Calculated properties

Ga$_{2}$Te$_{5}$ (101)/MgAl$_{2}$C$_{2}$ (10$\bar{1}$1) heterostructure by r²SCAN+rVV10 with HSE06 band edges => valence-band edge of Ga$_{2}$Te$_{5}$ above that of MgAl$_{2}$C$_{2}$ 0.60 eV, conduction-band edge of Ga$_{2}$Te$_{5}$ above that of MgAl$_{2}$C$_{2}$ -0.43 eV